| crystal | system | method | remark | formation energy with E$_F$ at the electrode Fermi level, relative to Cl$_2$ and N$_2$ molecules [eV] |
|---|---|---|---|---|
| Cl on N's site in a stack of amorphous HfO2 between TiN(001) electrodes | in the electrode's outer plane at interface 1, at a site bonded to 5 Ti, 8.6×10¹³ per cm² | DFT (PBEsol) | one site in one model; not checked against measurements | 1.33 |